Calculated properties

Formula & System & Theory & Remark & Result \\
\hline
amorphous Ga-Zn-O with Ga:Zn = 5:1 & Ga atom (neighbours O at 1.95, 1.98, 2.07, 2.12 and 2.13 Å; H at 1.71 Å; nearest metal Ga at 2.69 Å; 1.71 Å from the defect) at an O vacancy holding two H (charge 0; as two H on metals; the missing O was bonded to 3 Ga; nearest metals Ga at 1.7 Å, Ga at 1.9 Å, Ga at 2.1 Å, Zn at 2.9 Å and Ga at 3.0 Å) & HSE06 on r2SCAN geometries & such values missed their lab check; a learned potential made the glass & nuclear quadrupole coupling constant C_Q of ⁷¹Ga 18.4 MHz; asymmetry parameter η of the electric field gradient tensor 0.86 \\
amorphous In-Ga-O with In:Ga = 1:5 & Ga atom (bonded to 5 O; 3.16 Å from the defect) at interstitial H (charge -1; as H on metal; nearest metals Ga at 1.9 Å, In at 1.9 Å, Ga at 3.0 Å, Ga at 3.2 Å and Ga at 3.5 Å) & HSE06 on r2SCAN geometries & such values missed their lab check; a learned potential made the glass; usually not the lowest form at this charge & nuclear quadrupole coupling constant C_Q of ⁷¹Ga 15.5 MHz \\
Ga$_{2}$O$_{3}$ (amorphous) & Ga atom (bonded to 5 O; to 4 O without the defect; 3.43 Å from the defect) at interstitial H (charge -1; as a hydroxyl; nearest metals Ga at 2.5 Å, Ga at 2.6 Å, Ga at 3.1 Å, Ga at 3.1 Å and Ga at 3.2 Å) & LAK on r2SCAN geometries & such values missed their lab check; a learned potential made the glass; metals trap two of the electrons; includes a lasting rearrangement of the glass & nuclear quadrupole coupling constant C_Q of ⁷¹Ga -25.1 MHz \\